Calculated properties

r²SCAN+rVV10 run on freestanding Ga2O3 membrane with (001) faces and 6 cation layers, taken from the β polymorph (C2/m), planes indexed in a 12.2 × 3.0 × 5.8 Å lattice, (2×1) surface mesh, loading of 2 NH3/37 Å² on each face (remark: the same calculation in HSE06 missed its lab check; sensitive to the arrangement of H; the k-mesh can miss a band edge) finished: ionisation energy (from the bulk band edge, face with the higher vacuum level) = 6.53 eV, ionisation energy (from the bulk band edge, face with the lower vacuum level) = 6.10 eV
r²SCAN+rVV10 run on substrate-free HfO2 film 6 cation layers thick, cut parallel to the (100) plane of the antipolar Pbca crystal, Miller indices referred to a 10.0 × 5.2 × 5.0 Å cell, under +1.5% biaxial strain, clean surfaces (remark: not checked against measurements; it may have no barrier to the lower form; only metastable; the k-mesh can miss a band edge) finished: ionisation energy (mean of both faces) = 7.44 eV, electron affinity (mean of both faces) = 3.23 eV, computed band gap (counting any surface states) = 4.21 eV
r²SCAN+rVV10 run on t-Hf0.5Zr0.5O2 (110) slab in vacuum (P42/nmc, 6 cation layers), orientation referred to a 3.6 Å × 3.6 Å × 5.2 Å cell, cation planes alternately Hf and Zr, peroxide formed by adding 1 O per 26 Å² to each face (remark: not checked against measurements; it may have no barrier to the lower form; only metastable; the k-mesh can miss a band edge) finished: ionisation energy (face with the higher vacuum level) = 7.30 eV, ionisation energy (face with the lower vacuum level) = 7.22 eV, electron affinity (face with the higher vacuum level) = 3.36 eV, electron affinity (face with the lower vacuum level) = 3.28 eV, computed band gap (counting any surface states) = 3.94 eV
r²SCAN+rVV10 run on freestanding (101)-oriented rutile TiO2 (P42/mnm) film 6 cation layers thick, 2×1 cell, with 2 × (O replaced by 2 F) on each face per 50 Å² cell (remark: the same calculation in HSE06 missed its lab check; the k-mesh can miss a band edge) finished: ionisation energy (from the bulk band edge, mean of both faces) = 8.18 eV
one-shot HSE06 on r²SCAN+rVV10 orbitals and geometries run on substrate-free ZrO2 film 7 cation layers thick, cut parallel to the (011) plane of the antipolar Pbca crystal, clean slab, indexed to a 10.1 × 5.3 × 5.1 Å bulk cell (remark: this method missed its lab check; the k-mesh can miss a band edge) finished: ionisation energy (from the bulk band edge, mean of both faces) = 7.61 eV
r²SCAN+rVV10 run on substrate-free alpha-Al2O3 film (R-3c corundum) with (01-12) orientation and 8 layers of cations, Miller indices referred to a 4.8 × 4.8 × 13.0 Å cell, under -2% biaxial strain, clean surfaces (remark: not checked against measurements; the k-mesh can miss a band edge) finished: ionisation energy (mean of both faces) = 6.54 eV, electron affinity (mean of both faces) = 1.67 eV, computed band gap (counting any surface states) = 4.87 eV
r²SCAN+rVV10 run on free-standing rs-MgO(110) (bulk space group Fm-3m, thickness of 10 cation layers), 2×2 cell, with 1 × (3 O replaced by 2 N) on each face per 50 Å² cell (remark: the same calculation in HSE06 missed its lab check; the k-mesh can miss a band edge) finished: ionisation energy (from the bulk band edge, mean of both faces) = 5.69 eV
r²SCAN+rVV10 run on freestanding (100)-oriented rutile SnO2 (P42/mnm) film 3 cation layers thick, without adsorbed species (remark: the same calculation in HSE06 missed its lab check; the k-mesh can miss a band edge) finished: ionisation energy (from the bulk band edge, mean of both faces) = 8.27 eV
one-shot HSE06 on r²SCAN+rVV10 orbitals and geometries run on c-CeO2(111) (fluorite, Fm-3m, free-standing slab, 5 cation layers), each surface carrying 1 added NH3 per 51 Å² (remark: this method missed its lab check; sensitive to the arrangement of H; the k-mesh can miss a band edge) finished: ionisation energy (from the bulk band edge, mean of both faces) = 5.99 eV